{"compound": "amorphous phase of In-Ga-Zn-O with 3:2:1 cation stoichiometry", "system": "O atom (bonded to 1 In, 1 Ga and 1 Zn; 3.85 Å from the defect) at interstitial H (charge -1; as H on metal; nearest metals In at 1.8 Å, In at 2.2 Å, Zn at 2.8 Å, In at 3.2 Å and Ga at 3.4 Å)", "method": "LAK on r²SCAN geometries", "remark": "such values missed their lab check; a learned potential made the glass; usually not the lowest form at this charge", "¹⁷O quadrupole coupling C_Q (eQV_zz/h) [MHz]": 3.41}
{"compound": "reaction Al(Me-amd)Cl* → AlCl* + Me-amd* on Al-terminated NiAl(100)", "system": "Me-amd: N,N'-dimethylacetamidinate", "method": "RPBE//rev-vdW-DF2", "remark": "this method puts whole depositions too far uphill", "ΔE of reaction with adsorbates at infinite separation [eV]": -0.32}
{"compound": "ZrO2:(Ba,Nb) in the polar Pca2₁ phase, on 6.25% and 12.5% of cation sites respectively", "system": "σ = 0, Zr26Nb4Ba2O64 SQS (one configuration), lowest path found for P reversal of 32 f.u., no constraint on the path", "method": "r²SCAN", "remark": "not checked against measurements", "polarization switching barrier [meV per formula unit]": 4.1}
{"compound": "HfSiO4", "space_group": "I41/amd", "system": "Mn on Hf's site, charge +2, spin 5/2, about Cs symmetry, nucleus: O with 1 Si at 1.66 Å, 1 Mn at 1.85 Å and 1 Hf at 2.21 Å, 1.85 Å from the atom with the most spin", "method": "HSE06", "remark": "the sign means little, as η is near 1", "¹⁷O nuclear quadrupole coupling e²Qq/h [MHz]": 5.82, "EFG asymmetry parameter η": 0.91}
{"compound": "amorphous ternary oxide containing indium and zinc in a mole ratio of 1 to 5", "system": "O atom (neighbours Zn at 1.99 Å (which has 3 O), Zn at 2.09 Å (5 O), Zn at 2.17 Å (4 O), Zn at 2.21 Å (4 O), In at 2.23 Å (6 O); 2.63 Å from the defect) at an O vacancy holding one H (charge +1; as H on metal; the missing O was bonded to 4 Zn; nearest metals Zn at 1.9 Å, Zn at 1.9 Å, Zn at 2.1 Å, Zn at 2.6 Å and Zn at 3.2 Å)", "method": "r²SCAN", "remark": "such values missed their lab check; a learned potential made the glass", "¹⁷O quadrupole coupling C_Q (eQV_zz/h) [MHz]": 1.69, "EFG asymmetry parameter η": 0.72}
{"compound": "tetragonal PbTiO3(001) film (space group P4mm) between two short-circuited RuO2-terminated SrRuO3(001) electrodes", "system": "PbO-terminated film of 17 cation planes between cubic perovskite SrRuO3 electrodes strained to fit it, abrupt single-domain, a full Ca layer substituting the film's top terminal cations, P pointing toward the top electrode, counting from the bottom interface", "method": "r²SCAN+rVV10", "remark": "not checked against measurements", "out-of-plane polar displacement of cations relative to anions in cation layer 1 [Å]": 0.28, "out-of-plane polar displacement of cations relative to anions in cation layer 2 [Å]": 0.21, "out-of-plane polar displacement of cations relative to anions in cation layer 3 [Å]": 0.28, "out-of-plane polar displacement of cations relative to anions in cation layer 4 [Å]": 0.23, "out-of-plane polar displacement of cations relative to anions in cation layer 5 [Å]": 0.28, "out-of-plane polar displacement of cations relative to anions in cation layer 6 [Å]": 0.23}
{"compound": "single Sn adatom at an A step (with a square microfacet) of Rh(111)", "method": "transition-state theory on RPBE with PBEsol's prefactor", "remark": "the same calculation in r2SCAN+rVV10 missed its lab check on barriers; only a scale, as the barrier is under 3 kT", "on-terrace surface-diffusion hopping rate per path at 250 °C [s⁻¹]": 1.2e+11, "on-terrace surface-diffusion hopping rate per path at 400 °C [s⁻¹]": 2.2e+11}
{"compound": "ZrO2 in the tetragonal P42/nmc phase with 12.5% aluminum and 6.25% tungsten substitution on the cation sublattice", "system": "stress-free, Zr26Al4W2O64 SQS supercell, one configuration", "method": "r²SCAN+rVV10", "remark": "the tetragonal cell is distorted, and is tetragonal only on average", "average first-shell bond length of Zr [Å]": 2.136}
{"compound": "hexagonal La2O3", "system": "C_{O} center, μ_tot(q = +5) = 1 μB, μ_tot(q = +4) = 0 μB, q = +5 in a metastable atomic configuration", "method": "DD-r²SCAN", "remark": "it has rearranged away from the named sites; one charge is never the lowest (negative U); an unsure charge correction; such values missed their lab check", "emission bandwidth at 0 K for electron capture by a center of charge +5 [eV]": 0.58}
{"compound": "amorphous ternary oxide containing indium and gallium in a mole ratio of 1 to 1", "system": "O atom (of a hydroxyl; neighbours In at 2.09 Å (which has 6 O), In at 2.23 Å (5 O); H at 0.980 Å; 0.98 Å from the defect) at interstitial H (charge -1; as a hydroxyl; nearest metals Ga at 2.4 Å, In at 2.5 Å, In at 2.6 Å, Ga at 2.6 Å and Ga at 2.8 Å)", "method": "r²SCAN", "remark": "such values missed their lab check; a learned potential made the glass; it may ionize in a larger cell; metals trap two of the electrons, and in HSE06 such forms are almost never as stable as charge +1; includes a lasting rearrangement of the glass; the sign means little, as η is near 1", "¹⁷O quadrupole coupling C_Q (eQV_zz/h) [MHz]": 4.63, "EFG asymmetry parameter η": 0.94}
{"compound": "CsCl-type RuAl Σ3 (111)[1-10] symmetric tilt boundary with Sn replacing Al", "system": "solute coverage of 6.49 nm⁻²", "method": "LAK + Landauer transport", "remark": "the same calculation in r2SCAN missed its lab check on pure metals' clean boundaries; may not be converged", "added area-specific resistance vs. the undoped boundary [fΩ m²]": -0.5, "AR [fΩ m²]": 1.03, "mean electron reflection probability [%]": 58.9, "Landauer–Büttiker conductance per unit area [×10¹⁵ S/m²]": 0.5701}
{"compound": "single adsorbed nickel atom on (111)-oriented gold strained 3% in biaxial tension", "method": "RPBE", "remark": "not checked against measurements; functionals disagree on its spin", "minimum activation energy for surface diffusion by hopping [eV]": 0.110, "exchange diffusion barrier with a surface atom [eV]": 0.097}
{"compound": "ZrO2 (Pca2₁) doped with Ce at 12.5% of the cation sublattice", "system": "(001) layer under equibiaxial strain of -2%, one Zr28Ce4O64 special quasi-random cell, domain-wall-free polarization reversal through the tetragonal phase", "method": "r²SCAN", "remark": "the same calculation in r2SCAN+rVV10 missed its lab check; real films switch at far lower fields", "Ec,int from the path's maximum slope, forward direction [MV/cm]": 7.3, "intrinsic Ec from the steepest slope of the path (backward) [MV/cm]": 6.6}
{"compound": "cubic diamond (C)", "system": "Ni_{C} center, charge -2, spin 1, about C3v symmetry, nucleus: C with 4 C at 1.48 to 1.56 Å, 2.51 Å from the atom with the most spin, mean of 3 alike", "method": "DD-PBE0 on HSE06 geometries", "isotropic ¹³C hyperfine coupling constant [MHz]": 6.73, "b(¹³C) (where A∥ = a + 2b) [MHz]": 1.10, "Voronoi atomic spin population ρ [electrons]": 0.013}
{"compound": "Y-doped rocksalt ZnO with Y on 4.17% of cation sites and charge-compensating cation vacancies on 2.08%", "system": "stress-free, Zn45Y2O48 SQS supercell, one configuration", "method": "r²SCAN+rVV10", "remark": "this method missed its lab check", "energy difference from the wurtzite phase, E − E_wurtzite [meV per formula unit]": 113.5}
{"compound": "Ta2C", "space_group": "P-3m1", "system": "vacancy-assisted yttrium migration, substitutional on the Ta site, paired with V_Ta", "method": "optB86b-vdW on r²SCAN geometries", "remark": "the same calculation in r2SCAN missed its lab check", "activation energy of diffusion at a fixed vacancy concentration [eV]": 2.88}
{"compound": "gaseous SbHBr2", "system": "name: dibromohydridoantimony", "method": "G0W0@ωB97X-D3(BJ)//ωB97X-D3(BJ)", "remark": "not checked against measurements", "EB of occupied level 8 (numbered from the HOMO, degenerate levels grouped) [eV]": 24.0, "EB of occupied level 9 (numbered from the HOMO, degenerate levels grouped) [eV]": 24.5}
{"compound": "amorphous phase of In-Ga-Zn-O with 2:3:1 cation stoichiometry", "system": "O atom (neighbours Ga at 1.84 Å (which has 5 O), Ga at 1.85 Å (4 O), In at 2.07 Å (6 O)), quenched structure 6, no defects, broadening of 1 eV, energy axis shifted so the ZnO peak matches experiment", "method": "LAK with a full core hole on r²SCAN geometries", "remark": "such values missed their lab check; a learned potential made the glass", "rising-edge energy at 0.25 Mb in the O K-edge absorption spectrum [eV]": 532.45, "intensity-weighted mean energy of the O K-edge absorption (528–548 eV) [eV]": 538.76, "energy position of peak 1 of 4 in the O K-edge X-ray absorption near-edge structure [eV]": 534.5, "energy position of oxygen K-edge XANES peak 2 of 4 [eV]": 536.1, "O K-edge absorption peak energy (3rd of 4 peaks) [eV]": 538.3, "O K-edge XANES peak energy (peak 4 of 4) [eV]": 540.7}
{"compound": "hydroxylated α-Al2O3(0001) slab bearing 15.3 bridging OH per square nanometer of surface", "system": "band of the bend of OH bonded to two Al (the highest in wavenumber of 4 such; one mode per cell) at the reacting site after the step O-SiMe3* + AlMe3 → O-AlMe2* + SiMe4 (earlier: SiMe3(NMe2) binds at O-H and loses NMe2 as HNMe2), A_cell = 1.4 nm²", "method": "GGA-PBEsol", "remark": "not checked against measurements; the product may have lower forms", "IR intensity per cell with the field normal to the surface [km/mol]": 2.2}
{"compound": "one-third dissociated H2S monolayer on zinc-blende ZnS(110) (one molecule per surface Zn, fragments SH and H)", "system": "band of the bend of SH bonded to three Zn (the lower in wavenumber of 2 such; one mode per cell) at the reacting site after the step S-H* + HfCl4 → S-HfCl3* + HCl, A_cell = 1.2 nm²", "method": "r²SCAN+rVV10", "remark": "the product may have lower forms; less sure, as it couples to atoms that were held", "harmonic frequency [cm^-1]": 604, "harmonic wavenumber ν̃ of the deuterated analogue (D instead of H) [cm^-1]": 442}
{"compound": "hydroxylated α-cristobalite SiO2(101) (single silanols, 4.9 OH/nm²)", "system": "reaction O-SiMe2(OMe)* + H2O → O-SiMe2(OH)* + MeOH (co-reactant's ligand exchange; following O-H* + SiMe2(OMe)2 → O-SiMe2(OMe)* + MeOH; the grafted Si is bonded to one O of the surface), lateral cell size 1.63 nm²", "method": "HSE06-D3(BJ)//r²SCAN+rVV10 with a CCSD(T) cluster correction", "remark": "r2SCAN+rVV10 missed its lab check on barriers; a higher saddle may lie on the way", "E(TS) − E(adsorbed reactants) [eV]": 1.53, "E(TS) − E(separated reactants) [eV]": 0.76, "reverse activation energy relative to the adsorbed products [eV]": 1.53}
{"compound": "a single In adatom at a B step (with a triangular microfacet) of Ag(111)", "method": "transition-state theory on PBEsol with r²SCAN+rVV10's prefactor", "remark": "the same calculation in r2SCAN+rVV10 missed its lab check on barriers", "single-path hop rate of a step-attached adatom along the step foot at 25 °C [s⁻¹]": 3.7e+07, "single-path hop rate of a step-attached adatom along the step foot at 100 °C [s⁻¹]": 3.2e+08, "single-path hop rate of a step-attached adatom along the step foot at 250 °C [s⁻¹]": 3.6e+09, "single-path hop rate of a step-attached adatom along the step foot at 400 °C [s⁻¹]": 1.4e+10}
{"compound": "RuSi", "space_group": "Pm-3m", "system": "dissolved Li, rich limits set by the pure elements or spontaneous vacancies, ignoring other compounds", "method": "PBEsol on r²SCAN geometries", "remark": "the same calculation in r2SCAN missed its lab check; may not be converged with the cell's size; this route is in doubt", "activation energy for Si-vacancy-mediated diffusion at equilibrium under Ru-rich conditions, referenced to the most stable site [eV]": 2.65, "Si-rich equilibrium activation enthalpy of diffusion via V_Si, with its most stable site as the zero of energy [eV]": 3.57}
{"compound": "abstraction reaction Ga(CH3)3 + O → Ga(CH2)(CH3)2 + OH in the gas phase", "method": "transition-state theory with Eckart tunneling on CCSD(T)//ωB97X-D3(BJ)", "remark": "this method's rates of abstraction were about tenfold off measurements; in ωB97M-V at 300 °C it's limited by collisions, so only an upper bound; overstated, as the saddle lies below the reactants; the pair may be trapped as a complex; its basis overbinds saddles with such heavy atoms, so the barrier is probably too low", "log10 of the bimolecular rate constant in cm³/(molecule·s) at 100 °C (high-pressure limit)": -9.2, "log10 of the bimolecular rate constant in cm³/(molecule·s) at 200 °C (high-pressure limit)": -9.2, "log10 of the bimolecular rate constant in cm³/(molecule·s) at 300 °C (high-pressure limit)": -9.1, "log10 of the bimolecular rate constant in cm³/(molecule·s) at 400 °C (high-pressure limit)": -9.1}